{"formula": "gas-phase ligand exchange Rh(C2H4)2Cp + Al(CH3)3 → Rh(C2H4)2(CH3) + Al(CH3)2Cp", "xc": "PW6B95-D3(BJ)//ωB97X-D3(BJ)", "remark": "not checked against measurements", "reaction enthalpy at 298 K [kJ/mol]": 116.9}
{"formula": "the gas-phase reaction In(nBu)Cl2 → InHCl2 + C4H8", "case": "C4H8: 1-butene", "xc": "ωB97M-V//PBE0-D3(BJ)", "remark": "not checked against measurements", "reaction enthalpy at 298 K [kJ/mol]": 108.4, "Gibbs energy of reaction at 298 K and 1 bar [kJ/mol]": 61, "Gibbs energy of reaction at 500 K and 1 bar [kJ/mol]": 25, "Gibbs energy of reaction at 700 K and 1 bar [kJ/mol]": -11}
{"formula": "gas-phase reaction Si(CH3)3(OCH3) + Si(NH2)(OSiH3)3 → Si(CH3)3(NH2) + Si(OCH3)(OSiH3)3", "case": "second reactant: a molecular model of an amino group on oxide; surface modeled: silicon oxynitride", "xc": "PBE0-D3(BJ)//ωB97X-D3(BJ)", "remark": "not checked against measurements", "reaction enthalpy at 298 K [kJ/mol]": 3.0}
{"formula": "the gas-phase reaction SiCl3(CH2CH2CH3) + SiH(OSiH3)3 → Si(OSiH3)3(SiCl2(CH2CH2CH3)) + HCl", "case": "second reactant: a molecular model of a hydride; surface modeled: silica", "xc": "PW6B95-D3(BJ)//ωB97X-D3(BJ)", "remark": "not checked against measurements", "reaction enthalpy at 298 K [kJ/mol]": 94.9}
{"formula": "gas-phase reaction WOBr2 → WBr2 + O", "xc": "ωB97M-V//PBE0-D3(BJ)", "remark": "not checked against measurements; a ground state's spin is unsure", "reaction enthalpy at 298 K [kJ/mol]": 723.1}
{"formula": "gas-phase reaction AlH2(CH3O) → AlH3 + HCHO", "xc": "r²SCAN+rVV10//PBE0-D3(BJ)", "remark": "the same calculation in ωB97M-V missed its lab check", "reaction enthalpy at 298 K [kJ/mol]": 235.1}
{"formula": "the gas-phase reaction IrCl(PF3)2 + SiH4 → IrH(PF3)2 + SiH3Cl", "xc": "ωB97M(2)//PBE0-D3(BJ)", "remark": "not checked against measurements", "reaction enthalpy at 298 K [kJ/mol]": 51.1}
{"formula": "gas-phase reaction RuOF → RuO + F", "xc": "ωB97M-V//PBE0-D3(BJ)", "remark": "not checked against measurements; a ground state's spin is unsure; spin-orbit coupling is treated only roughly", "reaction enthalpy at 298 K [kJ/mol]": 468.7}
{"formula": "the gas-phase reaction Ru(C6H6)(chd) → Ru(C6H6) + chd", "case": "chd: 1,3-cyclohexadiene", "xc": "rev-vdW-DF2//PBE0-D3(BJ)", "remark": "not checked against measurements", "reaction enthalpy at 298 K [kJ/mol]": 370.6}
{"formula": "gas-phase reaction Al(CH3CH(CH2)CH3)2(MeCp) → Al(CH3CH(CH2)CH3)(MeCp)(CH3) + CH3CHCH2", "xc": "CCSD(T)//PBE0-D3(BJ)", "remark": "not checked against measurements", "reaction enthalpy at 298 K [kJ/mol]": 80.3}
{"formula": "gas-phase reaction TaH(NMe2)4 → Ta(NMe2)3 + HNMe2", "xc": "ωB97M-V//PBE0-D3(BJ)", "remark": "not checked against measurements", "reaction enthalpy at 298 K [kJ/mol]": 225.3, "Gibbs energy of reaction at 298 K and 1 bar [kJ/mol]": 170, "Gibbs energy of reaction at 500 K and 1 bar [kJ/mol]": 132, "Gibbs energy of reaction at 700 K and 1 bar [kJ/mol]": 96}
{"formula": "gas-phase ligand exchange Rh(C2H4)2(acac) + AlH3 → RhH(C2H4)2 + AlH2(acac)", "case": "acac: acetylacetonate", "xc": "ωB97M-V//ωB97X-D3(BJ)", "remark": "not checked against measurements", "reaction enthalpy at 298 K [kJ/mol]": -124.3, "Gibbs energy of reaction at 100 °C and 1 bar [kJ/mol]": -139.5, "Gibbs energy of reaction at 200 °C and 1 bar [kJ/mol]": -143.8, "Gibbs energy of reaction at 300 °C and 1 bar [kJ/mol]": -148.2, "Gibbs energy of reaction at 400 °C and 1 bar [kJ/mol]": -152.6}